Simulation summary

1. Ni2CuAl4 (R-3m, #166), (10-11) surface plane, 10.4 Å thick film: DFT-HSE06 work function 4.3 eV
2. Ti4Ta2C5 (C2/m, #12), (110) surface plane, 13.3 Å thick film: DFT-PBEsol work function 3.1 eV
3. In3Se (R-3m, #166), (10-10) surface plane, 6.8 Å thick film: r2SCAN+D3(BJ) work function 4.0 eV
4. Nb3Ir4Zn (P4/mmm, #123), (110) surface plane, 6.1 Å thick film: DFT-HSE06 work function 4.7 eV